Formula & Symmetry & Theory & Remark & Mixing enthalpy with respect to Pa-3 AlAs and Pa-3 AlSb [meV atom⁻¹] \\
\hline
ordered AlSb0.625As0.375 & R3 & HSE06 & doubtful: it includes the strain energy of another functional's geometry & 29.60 \\